First-principles data

Q: What does r2SCAN+rVV10 give for Tl3SbSe3 (P213)?
A: The principal component of the electric field gradient at the antimony site is -19.4 ×10²¹ V/m², the electric field gradient asymmetry η at the antimony nucleus is 0.00, the magnitude of e²qQ/h at the Sb site is 255 MHz, the highest nuclear quadrupole resonance frequency of antimony is 76.4 MHz, the principal component of the electric field gradient at the selenium site is 24.6 ×10²¹ V/m² and the electric field gradient asymmetry η at the selenium nucleus is 0.21.

Q: What does r2SCAN give for SrVAsO₆ (P3̄1c)?
A: The principal component of the electric field gradient at the strontium site is -5.05 ×10²¹ V/m², the electric field gradient asymmetry η at the strontium nucleus is 0.00, the magnitude of e²qQ/h at the Sr site is 37.3 MHz, the highest nuclear quadrupole resonance frequency of strontium is 6.21 MHz, the principal component of the electric field gradient at the vanadium site is 1.04 ×10²¹ V/m² and the electric field gradient asymmetry η at the vanadium nucleus is 0.00.

Q: What does r2SCAN give for Sc3IrO (Pm-3m)?
A: The principal component of the electric field gradient at the scandium site is -1.58 ×10²¹ V/m², the electric field gradient asymmetry η at the scandium nucleus is 0.00, the magnitude of e²qQ/h at the Sc site is 8.39 MHz, the highest nuclear quadrupole resonance frequency of scandium is 1.80 MHz, the principal component of the electric field gradient at the iridium site is 0.00 ×10²¹ V/m² and the principal component of the electric field gradient at the oxygen site is 0.00 ×10²¹ V/m².

Q: What does r2SCAN give for Pt3In2Sn (Cmcm)?
A: The principal component of the electric field gradient at the indium site is 7.51 ×10²¹ V/m², the electric field gradient asymmetry η at the indium nucleus is 0.59, the magnitude of e²qQ/h at the In site is 140 MHz, the highest nuclear quadrupole resonance frequency of indium is 22.7 MHz, the principal component of the electric field gradient at the tin site is 6.66 ×10²¹ V/m² and the electric field gradient asymmetry η at the tin nucleus is 0.51.

Q: What does r2SCAN give for LaCrFeP₂ (I4̄m2)?
A: The principal component of the electric field gradient at the lanthanum site is -6.29 ×10²¹ V/m², the electric field gradient asymmetry η at the lanthanum nucleus is 0.00, the magnitude of e²qQ/h at the La site is 31.3 MHz, the highest nuclear quadrupole resonance frequency of lanthanum is 6.71 MHz, the principal component of the electric field gradient at the chromium site is 1.69 ×10²¹ V/m² and the electric field gradient asymmetry η at the chromium nucleus is 0.00.

Q: What does r2SCAN+rVV10 give for KTlSn2Cl6 (C2/c)?
A: The principal component of the electric field gradient at the tin site is -9.81 ×10²¹ V/m² and the electric field gradient asymmetry η at the tin nucleus is 0.66.

Q: What does r2SCAN+rVV10 give for C₆H₆BBrO₂ (P1̄)?
A: The principal component of the electric field gradient at the boron site is 3.07 ×10²¹ V/m², the electric field gradient asymmetry η at the boron nucleus is 0.37, the magnitude of e²qQ/h at the B site is 3.01 MHz, the highest nuclear quadrupole resonance frequency of boron is 1.54 MHz, the principal component of the electric field gradient at the bromine site is 71.8 ×10²¹ V/m² and the electric field gradient asymmetry η at the bromine nucleus is 0.10.

Task: estimate the r2SCAN result for YTaRh₂ (P4/mmm).
Answer: principal component of the electric field gradient at the rhodium site -9.97 ×10²¹ V/m² and electric field gradient asymmetry η at the rhodium nucleus 0.00

Task: estimate the r2SCAN result for BaMgSn3 (I-4m2).
Answer: principal component of the electric field gradient at the barium site 2.90 ×10²¹ V/m², electric field gradient asymmetry η at the barium nucleus 0.00, magnitude of e²qQ/h at the Ba site 16.5 MHz, highest nuclear quadrupole resonance frequency of barium 8.26 MHz, principal component of the electric field gradient at the magnesium site -0.49 ×10²¹ V/m² and electric field gradient asymmetry η at the magnesium nucleus 0.01

Task: estimate the r2SCAN+rVV10 result for Na₂TlBiBr₆ (R3).
Answer: principal component of the electric field gradient at the thallium site 4.22 ×10²¹ V/m², electric field gradient asymmetry η at the thallium nucleus 0.00, principal component of the electric field gradient at the bismuth site -1.50 ×10²¹ V/m², electric field gradient asymmetry η at the bismuth nucleus 0.00, magnitude of e²qQ/h at the Bi site 15.3 MHz and highest nuclear quadrupole resonance frequency of bismuth 2.55 MHz

Q: What does r2SCAN+U give for K₃TiF₆ (P1̄)?
A: The principal component of the electric field gradient at the titanium site is 7.80 ×10²¹ V/m², the electric field gradient asymmetry η at the titanium nucleus is 0.22, the magnitude of e²qQ/h at the Ti site is 46.6 MHz and the highest nuclear quadrupole resonance frequency of titanium is 9.93 MHz.

Task: estimate the r2SCAN+rVV10 result for K2Ba2O3 (C2/m).
Answer: principal component of the electric field gradient at the potassium site -3.86 ×10²¹ V/m², electric field gradient asymmetry η at the potassium nucleus 0.02, magnitude of e²qQ/h at the K site 5.62 MHz, highest nuclear quadrupole resonance frequency of potassium 2.81 MHz, principal component of the electric field gradient at the barium site 23.9 ×10²¹ V/m² and electric field gradient asymmetry η at the barium nucleus 0.14